DFT results

Task: estimate the r2SCAN on HSE06 geometries result for Zr on the Si site (Zr(Si)) in low quartz (SiO2) (charge -1, spin 1/2, about C2 symmetry) (remark: a lower, rearranged state exists).
Answer: net spin on all the O atoms 0.36 electrons, net spin on all the Si atoms 0.03 electrons and net spin on all the Zr atoms 0.61 electrons